Simulation summary

formula; space group; case; functional; remark; result
MgCaRb₂Sb₂; P4̄m2; -; PBEsol; -; "C44 8.47 GPa; VRH Poisson's ratio 0.262; longitudinal acoustic velocity (polycrystalline average) 3.188 km/s; transverse wave speed cT in a polycrystalline solid 1.811 km/s; ΘD (elastic) 181.0 K"
Lu₂La₂Si₂O; I4/mmm; -; SevenNet-l3i5 (machine-learned potential); -; "C44 24.96 GPa; max. Γ phonon freq. (computed cell) 263.1 cm⁻¹; VRH Poisson's ratio 0.339; longitudinal acoustic velocity (polycrystalline average) 4.368 km/s; transverse wave speed cT in a polycrystalline solid 2.157 km/s; ΘD (elastic) 253.4 K"
Ni₃Nb₂; P4/nmm; -; MACE-MPA-0 (machine-learned potential); -; "C44 85.85 GPa; max. Γ phonon freq. (computed cell) 226.5 cm⁻¹; VRH Poisson's ratio 0.336"
ZnRbAs; P6₃/mmc; -; PET-MAD-S 1.6+D3(BJ) (machine-learned potential); -; "C44 17.43 GPa; max. Γ phonon freq. (computed cell) 239.6 cm⁻¹; VRH Poisson's ratio 0.211; longitudinal acoustic velocity (polycrystalline average) 3.969 km/s; transverse wave speed cT in a polycrystalline solid 2.403 km/s; ΘD (elastic) 261.6 K"
Cu₂Ti; P6/mmm; -; PET-OMat-S (machine-learned potential); -; "C44 37.57 GPa; max. Γ phonon freq. (computed cell) 236.0 cm⁻¹; VRH Poisson's ratio 0.306; longitudinal acoustic velocity (polycrystalline average) 5.450 km/s; transverse wave speed cT in a polycrystalline solid 2.884 km/s; ΘD (elastic) 405.9 K"
GaNbTa; I4mm; -; PET-OMat-S (machine-learned potential); -; "C44 80.44 GPa; VRH Poisson's ratio 0.299; longitudinal acoustic velocity (polycrystalline average) 4.912 km/s; transverse wave speed cT in a polycrystalline solid 2.630 km/s; ΘD (elastic) 337.6 K"
NiPd₂Ta; I4/mmm; -; EAM (force field); doubtful: it relaxed to a cell whose proportions differ from the given one's by over 8%; "C44 58.45 GPa; max. Γ phonon freq. (computed cell) 220.8 cm⁻¹; VRH Poisson's ratio 0.420"
IrAlTa₃Zr₃; R32; 2 + 2 superlattice; MACE-MPA-0 (machine-learned potential); -; "C44 67.71 GPa; VRH Poisson's ratio 0.341; longitudinal acoustic velocity (polycrystalline average) 4.410 km/s; transverse wave speed cT in a polycrystalline solid 2.167 km/s; ΘD (elastic) 273.0 K"